Simulation summary

zinc-blende gallium monophosphide, Ru on the Ga site, charge -1, spin 1, about C3v symmetry, nucleus: P with 1 Ru at 2.27 Å and 3 Ga at 2.36 to 2.37 Å, 2.27 Å from the atom with the most spin by DD-PBE0 on HSE06 geometries (remark: the ground state is unsure; the isotropic part lacks core polarization) → isotropic component of the phosphorus-31 hyperfine tensor -28.6 MHz, anisotropic part of the ³¹P hyperfine tensor, (A∥ − a_iso)/2 -2.64 MHz